Formula & Space group & Theory & Remark & Enthalpy of formation [eV atom⁻¹] & observed \\
\hline
BP & P-6m2 & MACE-MPA-0 (machine-learned potential) & - & 0.99 & BP (cubic, F-43m): formation enthalpy -29 kcal/mol (295 K, from violet phosphorus) \\
ZrPI & P3m1, no. 156 & DFT (LDA) & - & -1.02 & - \\
Ag₅CdAl₂ & Pmm2, no. 25 & DFT-PBEsol & - & -0.09 & - \\
WMoS₂Te₂ & P6̄m2, no. 187 & PBE+D3(BJ) & - & -0.55 & - \\
Mn₃Au₃O₈ & R32, no. 155 & DFT-PBEsol & - & -0.78 & - \\
Co₃NiSi₄ & R3, no. 146 & WC & doubtful: it includes the strain energy of another functional's geometry & -0.62 & - \\
TbPtNiSi₂ & P4/nmm, no. 129 & DFT-PBE & - & -0.97 & - \\
In₂AlP₂As & P3m1, no. 156 & PET-MAD-S 1.6 (machine-learned potential) & - & -0.44 & - \\